Simulation summary

| formula | symmetry | system | method | remark | VBM depth below vacuum [eV] |
|---|---|---|---|---|---|
| ScTeI | Pmmn | sheet, 1 layer | HSE06+D3 | - | 5.64 |
| CrNaF6(001) surface | Fm-3m, #225 | 12.2 Å thick layer | HSE06 hybrid DFT | - | 10.11 |
| SrInBF6 | P1 | sheet, 1 layer | HSE06 hybrid DFT | doubtful | 7.69 |
| CuSbTe(110) surface | Pnma, #62 | 8.2 Å thick layer | DFT (PBEsol) | - | 4.80 |
| Ag3MnS4(100) surface | I-42m, #121 | 5.6 Å thick layer | r2SCAN meta-GGA | - | 5.56 |
| MnSr2O3F(100) surface | P4/nmm, #129 | 5.7 Å thick layer | HSE12s | not the ground state | 3.82 |
| Pb2CdS2Se | P1 | (010) surface, 4.2 Å film | optB88-vdW | - | 5.03 |
| AlGaNAs(110) surface | Pmn21, #31 | 12.6 Å thick layer | DFT-LDA | - | 5.39 |
| Rb2KAt3 | P-3m1 | (11-20) surface, 10.4 Å film | HISS | - | 6.00 |
| Cs2Sb2Al2O7(10-10) surface | P-3m1, #164 | 9.9 Å thick layer | BLYP | - | 3.36 |
| AgBa2LiP2(11-20) surface | P-6m2, #187 | 11.1 Å thick layer | WC | - | 3.24 |
| HgCd2SeTe2(010) surface | Cm, #8 | 9.0 Å thick layer | N12-SX | - | 5.53 |
| Cs2GeBr6(110) surface | Fm-3m, #225 | 11.3 Å thick layer | DFT (PBEsol) | - | 6.31 |
| In4Ga2Te3Se3 | Cm | sheet, 2 layers | DFT-LDA | doubtful | 5.07 |
| HgCsFCl2(010) surface | P21/m, #11 | 9.0 Å thick layer | optB88-vdW | doubtful: the cells may differ in a second way, such as a distortion that only some of them made, so their differences needn't come from the stated change | 6.25 |
| NiSrF4 | - | slab cut parallel to the (010) plane, ~7 Å thick, indexed on the ordered crystal's axes, outermost F replaced by Cl | vdW-DF-cx | - | 6.47 |
| GaIn7Se5S3 | - | two-dimensional (2D) nanosheet | HSE06 hybrid DFT | doubtful | 6.46 |
| NbZrNO3(100) surface | P21, #4 | 5.0 Å thick layer | HISS | - | 8.38 |
| AgKSe(100) surface | P4/nmm, #129 | 17.8 Å thick layer | HSE06 hybrid DFT | - | 4.10 |
| InAlSbAs | P3m1 | (11-20) surface, 4.3 Å film | HISS | - | 5.97 |
| thallium hexafluoroantimonate (TlSbF6) | C2/m, #12 | (100) slab, 15.3 Å thick layer | HSE12s | - | 9.28 |
| MgGeF4 | P1, #1 | two-dimensional (2D) nanosheet, number of layers: 2 | rVV10 | - | 6.80 |
| Mg5Se4Te | I-4m2 | (100) surface, 8.6 Å film | HSE12s | - | 6.12 |
| Pb2SnS3 | Pmmn | (010) surface, 12.4 Å film | HSE06 hybrid DFT | - | 4.20 |
| AlNaSe2(100) surface | I4/mcm, #140 | 11.3 Å thick layer | r2SCAN meta-GGA | - | 6.39 |
| silver zinc phosphate (AgZnPO4) | I-4, #82 | (100) slab, 10.2 Å thick layer | r2SCAN+rVV10 | - | 7.15 |
| GaB3N3P(11-20) surface | P3m1, #156 | 5.8 Å thick layer | optPBE-vdW | - | 5.08 |
| Sc2YN3(100) surface | P4/nmm, #129 | 6.5 Å thick layer | MS-PBEl | - | 3.03 |
| ordered Mg0.2Cd0.8O | - | slab cut parallel to the (001) plane, t ≈ 9 Å, outermost Cd atoms replaced with Ca | DFT (PBEsol) | - | 3.99 |
| lanthanum yttrium sulfide (LaYS3) | P21/m, #11 | (001) slab, 15.6 Å thick layer | HISS | - | 6.76 |
| CuBaSb(11-20) surface | P63/mmc, #194 | 9.1 Å thick layer | DFT (PBEsol) | - | 3.40 |
| LiO2 | Pbca | (001) surface, 7.4 Å film | vdW-DF3-opt1 | - | 5.20 |